Simulation summary

* CdBaGe (P6_3/mmc, No. 194): HSE06+SOC undoped carriers of each sign (300 K) 5.5e+19 per cm³, undoped carriers of each sign (600 K) 7.8e+19 per cm³, undoped carriers of each sign (900 K) 1.1e+20 per cm³
* Al4Zr3C6 (R-3m, No. 166): r2SCAN+SOC (remark: The undoped crystal's own electrons and holes change the coefficient by 10 μV/K or more up to 10²¹ per cm³ at 300 K, up to 10²¹ at 600 K and up to 10²¹ at 900 K, and the second set's often at heavier doping and lower temperature too. Those values hang on the overlap, and on giving electrons and holes the same relaxation time. r2SCAN can close a real gap. HSE06 gives these bands no gap) undoped carriers of each sign (300 K) 1.5e+21 per cm³, undoped carriers of each sign (600 K) 1.5e+21 per cm³, undoped carriers of each sign (900 K) 1.5e+21 per cm³
* Nb3CuO8 (P2_1/c, No. 14): r2SCAN+SOC (remark: The undoped crystal's own electrons and holes change the coefficient by 10 μV/K or more up to 10¹⁹ per cm³ at 600 K and up to 10²⁰ at 900 K, and the second set's often at heavier doping and lower temperature too. Those values, of which some even have their sign reversed, hang on the gap, and on giving electrons and holes the same relaxation time. r2SCAN usually makes a gap too narrow. HSE06 gives these bands a gap of 1.76 eV; The holes are so heavy that they may hop rather than move in bands, which the calculation assumes) undoped carriers of each sign (600 K) 5.9e+17 per cm³, undoped carriers of each sign (900 K) 1.6e+19 per cm³
* 2H-WS2 (P63/mmc): HSE06+SOC undoped carriers of each sign (900 K) 9.7e+15 per cm³
* ordered Hg0.5Cd0.5Te0.5S0.5 (R3m, No. 160): HSE06+SOC undoped carriers of each sign (300 K) 5.5e+17 per cm³, undoped carriers of each sign (600 K) 2.8e+18 per cm³, undoped carriers of each sign (900 K) 7.1e+18 per cm³
* chalcopyrite MgSiAs2 (I-42d): r2SCAN+SOC undoped carriers of each sign (900 K) 4.3e+15 per cm³
* PbS (Pm-3m): HSE06+SOC undoped carriers of each sign (300 K) 7.4e+20 per cm³, undoped carriers of each sign (600 K) 7.8e+20 per cm³, undoped carriers of each sign (900 K) 8.3e+20 per cm³
* stibnite Sb2S3: r2SCAN+SOC undoped carriers of each sign (900 K) 3e+16 per cm³
* Au2ZnO4 (I4_1/a, No. 88): r2SCAN+SOC undoped carriers of each sign (900 K) 4.6e+16 per cm³
* PtAlTaO6 (P42nm): r2SCAN+SOC undoped carriers of each sign (900 K) 2.7e+16 per cm³
* SnAg2BaSe2S2 (C2, No. 5): HSE06+SOC undoped carriers of each sign (600 K) 3.7e+14 per cm³, undoped carriers of each sign (900 K) 2.6e+16 per cm³
* Y2C3 (I-43d, No. 220): HSE06+SOC undoped carriers of each sign (300 K) 3.2e+20 per cm³, undoped carriers of each sign (600 K) 5.1e+20 per cm³, undoped carriers of each sign (900 K) 7.4e+20 per cm³
* ordered BeSiAs1.5P0.5 (C2, No. 5): r2SCAN+SOC undoped carriers of each sign (600 K) 4.2e+14 per cm³, undoped carriers of each sign (900 K) 4.5e+16 per cm³
* Au3GeP7 (P2_1/m, No. 11): HSE06+SOC undoped carriers of each sign (300 K) 2e+19 per cm³, undoped carriers of each sign (600 K) 4.6e+19 per cm³, undoped carriers of each sign (900 K) 8.2e+19 per cm³
* Y4N2SeS2 (C2/m, No. 12): r2SCAN+SOC undoped carriers of each sign (900 K) 3.2e+15 per cm³
* WSe2 (P-6m2, No. 187): HSE06+SOC undoped carriers of each sign (900 K) 1.9e+16 per cm³
* RuSbS (P2_1/c, No. 14): r2SCAN+SOC (remark: The undoped crystal's own electrons and holes change the coefficient by 10 μV/K or more up to 10¹⁹ per cm³ at 900 K, and the second set's often at heavier doping and lower temperature too. Those values hang on the gap, and on giving electrons and holes the same relaxation time. r2SCAN usually makes a gap too narrow. HSE06 gives these bands a gap of 1.49 eV) undoped carriers of each sign (600 K) 1.4e+16 per cm³, undoped carriers of each sign (900 K) 1e+18 per cm³
* HgCu2O4 (I4_1/a, No. 88): HSE06+SOC undoped carriers of each sign (900 K) 3.5e+16 per cm³
* half-Heusler CoTiSb: r2SCAN+SOC (remark: The undoped crystal's own electrons and holes change the coefficient by 10 μV/K or more up to 10¹⁸ per cm³ at 900 K, and the second set's often at heavier doping and lower temperature too. Those values hang on the gap, and on giving electrons and holes the same relaxation time. HSE06 gives these bands a gap of 1.40 eV) undoped carriers of each sign (600 K) 7.3e+15 per cm³, undoped carriers of each sign (900 K) 7.2e+17 per cm³
* WO3 (Pbcm): r2SCAN+SOC undoped carriers of each sign (900 K) 3.6e+15 per cm³
* SiAs4Te7 (P-3m1, No. 164): r2SCAN+SOC (remark: The undoped crystal's own electrons and holes change the coefficient by 10 μV/K or more up to 10¹⁹ per cm³ at 300 K, up to 10²⁰ at 600 K and up to 10²⁰ at 900 K, and the second set's often at heavier doping and lower temperature too. Those values, of which some even have their sign reversed, hang on the gap, and on giving electrons and holes the same relaxation time. r2SCAN usually makes a gap too narrow. HSE06 gives these bands a gap of 0.17 eV) undoped carriers of each sign (300 K) 5e+18 per cm³, undoped carriers of each sign (600 K) 3.9e+19 per cm³, undoped carriers of each sign (900 K) 1.1e+20 per cm³
* klockmannite CuSe (P6_3/mmc, No. 194): r2SCAN+SOC (remark: The undoped crystal's own electrons and holes change the coefficient by 10 μV/K or more up to 10²¹ per cm³ at 300 K, up to 10²¹ at 600 K and up to 10²¹ at 900 K, and the second set's often at heavier doping and lower temperature too. Those values hang on the overlap, and on giving electrons and holes the same relaxation time. r2SCAN can close a real gap) undoped carriers of each sign (300 K) 5.8e+21 per cm³, undoped carriers of each sign (600 K) 5.8e+21 per cm³, undoped carriers of each sign (900 K) 5.8e+21 per cm³
* ZnCu2SiTe2Se2 (Fmm2, No. 42): r2SCAN+SOC (remark: The undoped crystal's own electrons and holes change the coefficient by 10 μV/K or more up to 10¹⁹ per cm³ at 600 K and up to 10¹⁹ at 900 K, and the second set's often at heavier doping and lower temperature too. Those values, of which some even have their sign reversed, hang on the gap, and on giving electrons and holes the same relaxation time. r2SCAN usually makes a gap too narrow. HSE06 gives these bands a gap of 0.85 eV) undoped carriers of each sign (300 K) 1.7e+16 per cm³, undoped carriers of each sign (600 K) 1.1e+18 per cm³, undoped carriers of each sign (900 K) 7e+18 per cm³
* Sr2Mg2P3 (C2/m): HSE06+SOC undoped carriers of each sign (600 K) 2e+15 per cm³, undoped carriers of each sign (900 K) 1.3e+17 per cm³